Computed values

When a (101) film of Ra2TeH2 (about 8 Å thick (on the ordered crystal's own axes), with I for the outermost H) is calculated with r²SCAN, the calculated band gap is 2.59 eV.

When a (112̄0)-oriented film of RbPdF₆ (about 8 Å thick (on the ordered crystal's own axes), with Cl for the outermost F) is calculated with r²SCAN, the calculated band gap is 0.00 eV.

When a cubic RuCuAl₂(110) slab (Fm3̄m, no. 225) (8.4 Å film) is calculated with vdW-DF-C09, the calculated band gap is 0.00 eV.

When a monoclinic BaSrRhO₃(100) slab (C2/m, no. 12) (6.5 Å film) is calculated with r²SCAN, the calculated band gap is 0.00 eV.